When monoclinic C2H6BaN8O4 (space group C2/c) is calculated with HSE06, the calculated bandgap is 5.2 eV.
We ran r²SCAN on orthorhombic Y6InGa2 (space group Immm) and found that its density of states at the Fermi energy is 0.50 per eV per atom.
When orthorhombic CrFe2Ni6 (space group Fmmm) is calculated with r²SCAN, the logarithmic derivative of the magnetic moment with respect to volume is 1.05 and the hydrostatic bulk modulus is 188 GPa.
We ran r2SCAN+U on Ca2CuRuO6 (space group P21/c) and found that its magnitude of the Cu quadrupole coupling constant is 10.7 MHz, its highest ν_NQR(Cu) is 6.11 MHz, its EFG Vzz (Ru) is -3.15 ×10²¹ V/m², its quadrupole asymmetry parameter for ruthenium is 0.38, its magnitude of the Ru quadrupole coupling constant is 35.1 MHz and its highest ν_NQR(Ru) is 10.2 MHz.